Computed values

| Compound | System | Theory | Remark | Energy of the effective phonon mode at charge +1, 1D configuration coordinate for the +1/0 transition [meV] | E_rel (q = 0, from the q = +1 geometry) [eV] | Huang–Rhys factor in charge state 0, starting from the geometry of charge state +1 | Energy of the effective phonon mode at charge 0, 1D configuration coordinate for the +1/0 transition [meV] | Free-to-bound emission linewidth at 0 K (electron capture in charge state +1) [eV] |
|---|---|---|---|---|---|---|---|---|
| baddeleyite-type HfO2 | cadmium substitutional on hafnium, net spin 1 μB at charge +1 and 0 μB at charge 0 | DFT (r2SCAN) | the same atoms are lower as another defect; such values missed their lab check | 24 | 0.91 | 23 | 32 | 0.52 |